First-principles data

N12-SX predicts that BaSbO₃ in R-3 has an electron effective mass of 0.30 m_e.
DFT-HSE06 predicts that LaPtSbO₆ in P312 (remark: doubtful) has an electron effective mass of 2.50 m_e.
r²SCAN+rVV10 predicts that PbSn3SeS3 in Cm has an electron effective mass of 0.20 m_e.
HSE12 gives a two-dimensional structure of InRhF₆ in C2/m (number of layers: 3) an electron effective mass of 1.47 m_e.
rev-vdW-DF2 predicts that a two-dimensional structure of InGa₃Te₂Se₂ in Cm (1 monolayer) has an electron effective mass of 0.15 m_e.
r²SCAN+D3(BJ) predicts that a two-dimensional structure of As₂OS₂ in P1 (1 monolayer) has an electron effective mass of 0.73 m_e.
DFT (LDA) gives Ge₄SSe₃ in P2₁/m (remark: doubtful) an electron effective mass of 0.27 m_e.
DFT-HSE06 gives AgZnPO4 in I-4 an electron effective mass of 0.45 m_e.